First-principles data

At the r2SCAN+rVV10 level, amorphous As18Se49S33 (at.%) (remark: a learned potential made the glass) shows a mass per unit volume of 3.642 g cm⁻³, an E of 12.5 GPa, an average number of nearest neighbors per atom of 2.18, an avg. bond length of 2.305 angstrom and a formation energy of 0.0413 eV/atom.

According to a learned potential, amorphous Al50Si50 oxide has a density (d) of 2.465 g cm⁻³, a total atomic number density of 73.51 atoms/nm³ and a mean coordination of the cations of 4.15.

According to a learned potential, amorphous Ge40Ga15Si5S40 has a density (d) of 3.778 g cm⁻³, a total atomic number density of 42.34 atoms/nm³ and an average number of nearest neighbors per atom of 3.317.

According to r2SCAN+rVV10, amorphous B2O3–La2O3–SiO2 (52.3 mol% B2O3, 34.6 mol% La2O3, 13.1 mol% SiO2) (remark: a learned potential made the glass) has a mass per unit volume of 4.147 g cm⁻³, an E of 61.8 GPa, an average cation coordination of 4.83, an avg. bond length of 2.062 angstrom and a formation energy of -3.10 eV/atom.

At the r2SCAN+rVV10 level, amorphous SiO2–B2O3–P2O5 (66.7 mol% SiO2, 26.7 mol% B2O3, 6.7 mol% P2O5) (remark: a learned potential made the glass) shows a mass per unit volume of 2.115 g cm⁻³, an E of 50.6 GPa, an average cation coordination of 3.63, an avg. bond length of 1.527 angstrom and a formation energy of -2.71 eV/atom.

According to r2SCAN+rVV10, amorphous La95Hf5 oxide (remark: a learned potential made the glass) has a mass per unit volume of 6.369 g cm⁻³, an E of 74.4 GPa, an average cation coordination of 6.33, an avg. bond length of 2.436 angstrom and a formation energy of -3.65 eV/atom.

According to r2SCAN+rVV10, amorphous As6Te50Se44 (at.%) (remark: a learned potential made the glass) has a mass per unit volume of 5.163 g cm⁻³, an E of 16.5 GPa, an average number of nearest neighbors per atom of 2.20, an avg. bond length of 2.614 angstrom and a formation energy of 0.0901 eV/atom.

According to r2SCAN+rVV10, amorphous P9Te40Se51 (at.%) (remark: a learned potential made the glass) has a mass per unit volume of 4.845 g cm⁻³, an E of 16.6 GPa, an average number of nearest neighbors per atom of 2.20, an avg. bond length of 2.527 angstrom and a formation energy of 0.0785 eV/atom.

According to r2SCAN+rVV10, amorphous HfO2–Nb2O5–Al2O3 (87.6 mol% HfO2, 9.6 mol% Nb2O5, 2.8 mol% Al2O3) (remark: a learned potential made the glass) has a mass per unit volume of 8.431 g cm⁻³, an E of 136 GPa, an average cation coordination of 6.35, an avg. bond length of 2.082 angstrom and a formation energy of -3.54 eV/atom.

At the DFT-r2SCAN level, Fe54Co20Ta6B20 glass (at.%) (remark: a learned potential made the glass) shows a mass per unit volume of 8.532 g cm⁻³, an average number of nearest neighbors per atom of 12.3, an avg. bond length of 2.485 angstrom and a formation energy of -0.00612 eV/atom.

According to r2SCAN+rVV10, amorphous P15Se62S23 (remark: a learned potential made the glass) has a mass per unit volume of 3.467 g cm⁻³, an E of 12.3 GPa, an average number of nearest neighbors per atom of 2.16, an avg. bond length of 2.264 angstrom and a formation energy of 0.0358 eV/atom.

According to a learned potential, amorphous Ge35As24S41 (at.%) has a density (d) of 3.697 g cm⁻³, a total atomic number density of 39.37 atoms/nm³ and an average number of nearest neighbors per atom of 2.911.

At the r2SCAN+rVV10 level, amorphous SiO2–K2O–P2O5 (68.4 mol% SiO2, 19.7 mol% K2O, 11.8 mol% P2O5) (remark: a learned potential made the glass) shows a mass per unit volume of 2.309 g cm⁻³, an E of 32.7 GPa, an average cation coordination of 4.88, an avg. bond length of 2.131 angstrom and a formation energy of -2.72 eV/atom.

According to DFT-r2SCAN, Ta50Mo13Si17B20 glass (at.%) (remark: a learned potential made the glass) has a mass per unit volume of 12.37 g cm⁻³, an average number of nearest neighbors per atom of 11.5, an avg. bond length of 2.754 angstrom and a formation energy of -0.226 eV/atom.

According to r2SCAN+rVV10, amorphous Ge28As22Sb5Se45 (at.%) (remark: a learned potential made the glass) has a mass per unit volume of 4.649 g cm⁻³, an E of 24.1 GPa, an average number of nearest neighbors per atom of 2.83, an avg. bond length of 2.457 angstrom and a formation energy of -0.100 eV/atom.

According to a learned potential, amorphous As24Ge13S63 has a density (d) of 2.724 g cm⁻³, a total atomic number density of 34.45 atoms/nm³ and an average number of nearest neighbors per atom of 2.507.

At the r2SCAN+rVV10 level, amorphous La0.5Zr0.31Hf0.19O1.45N0.2 (remark: a learned potential made the glass) shows a mass per unit volume of 6.561 g cm⁻³, an E of 106 GPa, an average cation coordination of 6.35, an avg. bond length of 2.317 angstrom and a formation energy of -3.46 eV/atom.

According to r2SCAN+rVV10, amorphous Si0.72B0.28O1.01N0.57 (remark: a learned potential made the glass) has a mass per unit volume of 2.432 g cm⁻³, an E of 111 GPa, an average cation coordination of 3.70, an avg. bond length of 1.616 angstrom and a formation energy of -2.10 eV/atom.

According to r2SCAN+rVV10, amorphous As18Sb33Se49 (at.%) (remark: a learned potential made the glass) has a mass per unit volume of 5.197 g cm⁻³, an E of 21.4 GPa, an average number of nearest neighbors per atom of 2.58, an avg. bond length of 2.619 angstrom and a formation energy of -0.108 eV/atom.

According to DFT-r2SCAN, amorphous Zr50Ta10B5N35 (at.%) (remark: a learned potential made the glass) has a mass per unit volume of 7.504 g cm⁻³ and a formation energy of -1.10 eV/atom.

According to r2SCAN+rVV10, amorphous Si20Sb45Te30Se5 (at.%) (remark: a learned potential made the glass) has a mass per unit volume of 5.266 g cm⁻³, an E of 27.0 GPa, an average number of nearest neighbors per atom of 2.91, an avg. bond length of 2.713 angstrom and a formation energy of 0.0565 eV/atom.

According to r2SCAN+rVV10, amorphous SiO2–La2O3–ZrO2 (62.5 mol% SiO2, 25 mol% La2O3, 12.5 mol% ZrO2) (remark: a learned potential made the glass) has a mass per unit volume of 4.508 g cm⁻³, an E of 80.1 GPa, an average cation coordination of 5.50, an avg. bond length of 2.148 angstrom and a formation energy of -3.40 eV/atom.

At the r2SCAN+rVV10 level, amorphous Sb60Si9S24Te7 (remark: a learned potential made the glass) shows a mass per unit volume of 5.008 g cm⁻³, an E of 27.6 GPa, an average number of nearest neighbors per atom of 2.88, an avg. bond length of 2.689 angstrom and a formation energy of -0.104 eV/atom.

At the r2SCAN+rVV10 level, amorphous Si15Se50S35 (at.%) (remark: a learned potential made the glass) shows a mass per unit volume of 3.065 g cm⁻³, an E of 9.75 GPa, an average number of nearest neighbors per atom of 2.30, an avg. bond length of 2.232 angstrom and a formation energy of -0.195 eV/atom.

According to r2SCAN+rVV10, amorphous Se50Ge20Te20Ag10 (remark: a learned potential made the glass) has a mass per unit volume of 5.192 g cm⁻³, an E of 23.0 GPa, an average number of nearest neighbors per atom of 2.95, an avg. bond length of 2.553 angstrom and a formation energy of -0.0725 eV/atom.

At the r2SCAN+rVV10 level, amorphous Ta2O5–PbO (88.7 mol% Ta2O5, 11.3 mol% PbO) (remark: a learned potential made the glass) shows a mass per unit volume of 7.384 g cm⁻³, an E of 82.4 GPa, an average cation coordination of 5.57, an avg. bond length of 1.992 angstrom and a formation energy of -2.96 eV/atom.

According to r2SCAN+rVV10, amorphous ZnO–In2O3–SiO2 (85.2 mol% ZnO, 9.3 mol% In2O3, 5.5 mol% SiO2) (remark: a learned potential made the glass) has a mass per unit volume of 5.643 g cm⁻³, an E of 93.6 GPa, an average cation coordination of 4.33, an avg. bond length of 2.000 angstrom and a formation energy of -1.68 eV/atom.

At the a learned potential level, amorphous Ge18Ga11S71 shows a density (d) of 2.546 g cm⁻³, a total atomic number density of 35.24 atoms/nm³ and an average number of nearest neighbors per atom of 2.623.

According to r2SCAN+rVV10, amorphous ZnO–WO3–Ga2O3 (76.9 mol% ZnO, 20.5 mol% WO3, 2.6 mol% Ga2O3) (remark: a learned potential made the glass) has a mass per unit volume of 5.819 g cm⁻³, an E of 69.2 GPa, an average cation coordination of 4.40, an avg. bond length of 1.947 angstrom and a formation energy of -1.81 eV/atom.

At the DFT-r2SCAN level, amorphous Fe52B23Co20Si5 (remark: a learned potential made the glass) shows a mass per unit volume of 7.333 g cm⁻³, an average number of nearest neighbors per atom of 12.0, an avg. bond length of 2.434 angstrom and a formation energy of -0.0288 eV/atom.

According to DFT-r2SCAN, amorphous Fe40Co39B21 (remark: a learned potential made the glass) has a mass per unit volume of 7.790 g cm⁻³, an average number of nearest neighbors per atom of 12.2, an avg. bond length of 2.436 angstrom and a formation energy of 0.00922 eV/atom.

At the r2SCAN+rVV10 level, amorphous SiO2–K2O–Al2O3 (75.8 mol% SiO2, 18.6 mol% K2O, 5.6 mol% Al2O3) (remark: a learned potential made the glass) shows a mass per unit volume of 2.304 g cm⁻³, an E of 46.9 GPa, an average cation coordination of 4.83, an avg. bond length of 2.165 angstrom and a formation energy of -2.89 eV/atom.